Calculations on Li3Pm2DySe6 (No. 12) with DFT-HSE06 (remark: 4f levels left out) yield a calculated energy gap of 2.21 eV.

Calculations on RbKNa2I4 (No. 10) with DFT-HSE06 yield a calculated energy gap of 4.78 eV.

Calculations on Ni2GeTe (No. 59) with DFT-r2SCAN yield a calculated energy gap of 0.00 eV.

With r2SCAN+rVV10, we obtain for C11H9ClN2O4 (No. 2) a calculated energy gap of 1.43 eV.

With DFT-HSE06, we obtain for ScHTe (P-6m2) a calculated energy gap of 1.16 eV.

With DFT-HSE06, we obtain for Li3BS3 (Pnma) a calculated energy gap of 4.13 eV.

With DFT-HSE06, we obtain for KNiIrBr6 (P312) a calculated energy gap of 3.13 eV.

With DFT-HSE06, we obtain for FeF3·9H2O (R3) a calculated energy gap of 4.72 eV.

Calculations on C13H17N3O4 (No. 2) with r2SCAN+rVV10 yield a calculated energy gap of 2.29 eV.

With DFT-r2SCAN, we obtain for Y4ScAu5 (No. 123) a calculated energy gap of 0.00 eV.

With r2SCAN+rVV10, we obtain for Sr6Si2ON (Fm-3m) a calculated energy gap of 0.00 eV.

With r2SCAN+rVV10, we obtain for In5Se5Br (No. 31) a calculated energy gap of 0.88 eV.